Simulation summary

According to ωB97M-V without VV10//ωB97X-D3(BJ), gaseous GaCl3(SMe2) (name: trichloro(dimethyl sulfide)gallium) has a permanent dipole moment (PDM) of 6.34 D.
At the DFT-HSE06 level, the point defect Cu_Si in quartz (SiO2) (P3221, No. 154) (charge +1, spin 2, about C2 symmetry, nucleus: Cu with 4 O at 1.74 to 1.99 Å, part of the defect and with the most spin) (remark: transition-metal guests' couplings missed their lab check; a lower, rearranged state exists; much of the isotropic part may be the PAW potential's error; the orbital term is left out, and may be large) shows a ⁶³Cu HFC principal component of least magnitude of 96.7 MHz, a ⁶³Cu principal hyperfine coupling constant (intermediate in magnitude) of -102 MHz, a ⁶³Cu principal hyperfine coupling constant (largest in magnitude) of -163 MHz and a core-shell contribution to the ⁶³Cu isotropic HFCC of -69.9 MHz.
According to DFT-r2SCAN, Mo on Co's site in CoSi2 (Fm-3m) (remark: not checked against measurements) has a Mo impurity formation energy, referenced to bulk Mo and bulk Co of 2.62 eV.
At the HSE06-D3//r2SCAN+rVV10 level, SiMe3(NMe2) adsorbed on bare α-MoO3(010) (undissociated, 0.77 molecules/nm²) (remark: not checked against measurements; the gap nearly closes, so it's sensitive to the cell and method; at best metastable, as a reacted form is lower in r2SCAN+rVV10) shows an adsorption energy, negative when adsorption is favourable of -0.46 eV.
At the LC-ωPBE-D3(BJ)/SMD//B3LYP-D4 level, the aqueous cleavage of the Al-O bond of Al(OH)2(H2O)-OSi(OH)3 (a cluster model of a silicate of Al) by acid hydrolysis with H3O⁺ (3 further explicit waters, etchant at 1 mol/L, hydrolysis) (remark: this method missed its lab check; the metal has fewer neighbors than in many solids, so may react far more easily than its film; the metal may hold too few waters; ωB97M-V's barriers on metals are below measured ones; forms with a further bridge, which can be much lower, were left out) shows a free energy of activation ΔG_act (25 °C, max. rise from reactants or any prior minimum) of 37.7 kJ mol⁻¹ and a log10 of the Eyring rate constant per bond (s⁻¹) at 25 °C and 1 M etchant of 6.2.
At the CCSD(T)//ωB97X-D3(BJ) level, gaseous CF3CHF (name: 1,2,2,2-tetrafluoroethyl radical) (remark: not checked against measurements) shows a vertical IE of 10.33 eV, a vertical electron affinity of 0.63 eV and a vertical detachment energy (VDE) of the anion of 2.35 eV.
At the r2SCAN+rVV10 level, one He atom in Si2N2O with an amorphous structure (transition-state structure in a ring of 6 Si, 5 N and 1 O atoms at the bottleneck of a single cell, with a closest contact of 2.09 Å (He–O), centered 1.97 Å from the nearest atom in the unperturbed amorphous network) (remark: a learned potential made the glass) shows an atoms-in-molecules (AIM) charge on helium of -0.04 e, a largest shift in position of a host atom of 0.13 Å and a distortion energy of the glass matrix of 0.09 eV.
At the DFT (LDA) level, zinc blende GaN with Dy on 8.33% of the cation sites (stress-free, one quasi-random Ga44Dy4N48 cell) (remark: not checked against measurements) shows a relative energy (wurtzite phase = 0) of 20.7 meV per formula unit.
According to r2SCAN+rVV10, a C atom (bonded to H and 2 C; one of 4 alike) of intact adsorbed MgCp2 on amorphous HfO2 surface with OH at an areal density of 6.7 nm⁻² (adsorbate coverage of 0.84 per nm²) (remark: one small patch, and a learned potential made the glass; partly dissociated, with a bond stretched by over 18%) has a d(C–H) of 1.08 Å, a length of the shortest carbon–carbon bond of 1.40 Å, a longest C–C bond length of 1.42 Å and a height above the topmost non-hydrogen atom of the adsorbate-free surface of 1.5 Å.
According to DFT-r2SCAN, the point defect Ga_C in β-SiC (in the q = -1 charge state) has a Ga–Si interatomic distance (4 closest Si neighbours) of 2.14 Å and a longitudinal force constant Φ_L(Ga–Si) for the 4 Si atoms nearest to Ga of 16.2 eV/Å².
At the DFT-r2SCAN level, near-interface Ge dangling bond (back bonds: 2 Ge, 1 O) in Al2O3 on Ge(001) (0.8 Å below the upper Al2O3/Ge(001) interface (interface 1), in the Ge) (remark: one site in one model; shallow levels aren't counted) shows a most stable charge state over the full Ge bandgap of -1 e.
According to transition-state theory on optB88-vdW//r2SCAN+rVV10, the reaction MoF6 → MoF5* + F* on tungsten (110) surface with an ordered (2×1) oxygen adlayer in three-fold hollows at half-monolayer coverage (1.13 nm² periodic slab, gas held at 10 Pa) (remark: r2SCAN+rVV10 missed its lab check on sticking probabilities; includes a rearrangement of the surface) has an Arrhenius activation energy E_a with the adsorbed state as initial state, T = 250 °C of 0.10 eV, a log10 of the rate constant from the adsorbed state in s⁻¹ at 250 °C of 11.8 and a log10 of the forward rate per site in s⁻¹ at 250 °C, ignoring the reverse reaction of 4.2.
At the r2SCAN+rVV10 level, Pca2₁ ZrO2 with 12.5% Ga on cation sites, compensated by vacancies on 3.12% of O sites (fully relaxed, one Zr28Ga4O62 SQS, uniform shift-across (SA) switching path through Pbcm, O passing through the cation planes) (remark: not checked against measurements; the polar phase is strongly distorted; includes an atom's hop to another site) shows a polarization switching barrier of 140.1 meV per formula unit, an energy of the polarization-reversed state with respect to the starting state, for a fixed dopant arrangement of 22.9 meV per formula unit and a ½ΔP on switching, c-axis component of 77.7 μC/cm2.
At the B2GP-PLYP-D3(BJ)//ωB97X-D3(BJ) level, the gas-phase dissociative electron attachment e⁻ + ReO(OMe) → ReO + OCH3⁻ (remark: not checked against measurements; a ground state's spin is unsure; lacks the spin-orbit correction) shows an E_th (thermochemical, 0 K) of 3.30 eV.
According to DFT-HSE06, a Si dangling bond (backed by three Si, a model of the Pb1 centre) with added Cl near the interface of SiO2 on (001)-oriented Si (0.7 Å on the silicon side of interface no. 2) (remark: one site in one model; the site was built around H, so may be tight; a lower structure may be missing; not checked against measurements) has an energy released on binding a free Cl atom, with the defect in charge state 0 both before and after of 3.62 eV, an E_bind (isolated Cl atom reference, E_F = E_VBM(Si), > 0 if bound) of 3.62 eV, a binding energy relative to an isolated Cl atom with the Fermi level at Si midgap (positive = bound) of 3.62 eV and a chlorine binding energy referenced to the free atom for a Fermi level at the silicon conduction band edge (positive when bound) of 3.44 eV.
At the DD-PBE0 level, a molecule of O2 occupying an interstice of an amorphous InGaZnO4 network quenched at 3 kelvin per picosecond (adjacent to a void, where the 0 charge state is a spin-triplet O2 molecule with one O coordinated to Zn at 2.43 Å and the other to no cation) (remark: a learned potential made the glass; not checked against measurements, and a related check on crystals missed; one site in one model; includes a lasting rearrangement of the glass) shows an effective correlation energy U_eff of 0.18 eV.